Computed values

Crystal; Space group; Case; Functional; Energy separation between the dopant's acceptor level and the closer band edge [eV]
Cd2ZnS3; Imm2; Na on Cd's site; derived from HSE06, and from the study of a defect (r2SCAN, against HSE06's band edges, with one trapped carrier's self-interaction removed); 0.32